DFT results

At the B3LYP-D4/C-PCM level, the fourth transition state in the aqueous cleavage of the Ge-Ge bond of GeHF2-GeH3 (a cluster model of germanium) by HF2⁻ (3 further explicit waters, etchant at 1 mol/L, associative path; at this point: 2 H transfers) shows a Ge-Ge distance (bond to the leaving group) of 4.388 Å and a magnitude of the imaginary frequency of 180 cm-1. According to B3LYP-D4/C-PCM, the first transition state in the aqueous cleavage of the Ge-Ge bond of Ge(GeH3)2(OH)-GeH3 (a cluster model of germanium) by OH⁻ (3 further explicit waters, etchant at 1 mol/L, associative path; at this point: Ge-O forms and H transfer) has a Ge-Ge distance (bond to the leaving group) of 2.434 Å, a magnitude of the imaginary frequency of 861 cm-1, a Ge-O distance (forming bond) of 2.787 Å and an angle between the forming bond and the bond to the leaving group of 77 degrees.